Computed values

r2SCAN gives NiEuSi₃ (I4mm) (keeping the EuNiGe₃ lattice) a D(E) averaged from about 0.2 eV below to about 0.2 eV above EF of 0.560 states/eV per atom, a spin polarization ratio near the Fermi energy of 44.59 % and a maximum atom-resolved spin moment of 6.412 μB.